First-principles data

Within HSE06 hybrid DFT, a Se substitutional on S (SeS) (site 2 of 4) in trigonal Mg3Zn3S4Te2 [P3m1] (1-in-12 replacement) (remark: doubtful: it includes the strain energy of another functional's geometry) is found to have a substitution energy of -0.01 eV.
Within HSE06 hybrid DFT, a (110) film of Cu4Al (about 12 Å thick ({210} on the underlying cubic axes), with Ni for the outermost Cu) is found to have a calculated band gap of 0.00 eV.
Within r2SCAN meta-GGA, rhombohedral Ag6Cu [R-3m] is found to have a density of states within about 0.4 eV of the Fermi level of 0.252 states/eV per atom.
Within GGA-PBEsol, an Al substitutional on Co (AlCo) in monoclinic Mg2RuCoSb2 [C2/c] (1-in-4 replacement) is found to have a substitution energy of 0.37 eV.
A Ta substitutional on Hf (TaHf) in trigonal Hf3AuCu2Zn3 [P31m] (1-in-9 replacement) was studied in r2SCAN-L, where its density of states within about 0.4 eV of the Fermi level equals 0.560 states/eV per atom.
A Si substitutional on Al (SiAl) (site 2 of 4) in tetragonal GaAl7P8 [P-42m] (1-in-14 replacement) was studied in DFT-LDA (remark: doubtful), where its net spin moment of the cell equals 0.001 μB and its largest spin moment on one atom equals 0.000 μB.
The (10-10) surface of CrRu3 [P63/mmc] (11.5 Å film) was studied in r2SCAN meta-GGA (remark: doubtful: the cells may be in different spin or electronic states, so their differences needn't come from the stated change), where its work function equals 4.73 eV.
A (001) slab of beta-CsBiS2 (7.2 Å slab) was studied in PBEsol+D3(BJ) (remark: doubtful: it includes the strain energy of another functional's geometry), where its surface energy equals 0.43 J/m2.
ScPt2In [P4/mmm] was studied in DFT-LDA, where its density of states within about 0.2 eV of the Fermi level equals 0.459 states/eV per atom and its mean Fermi velocity equals 5.370 10⁵ m/s.
A neutral S vacancy (VS) (site 2 of 8) in trigonal WTiMo2S8 [P3m1] (supercell size: 36 atoms, reference: pure elements) was studied in r2SCAN meta-GGA (remark: doubtful: it includes the strain energy of another functional's geometry), where its defect formation energy equals 3.11 eV.
hexagonal NaBC [P-6m2] was studied in PET-OMAD-S (machine-learned potential), where its volume equals 9.5 Å³/atom.
A (001) slab of monoclinic Na2Li2HfO4 [C2/m] (12.2 Å slab) was studied in BEEF-vdW, where its calculated band gap equals 2.75 eV.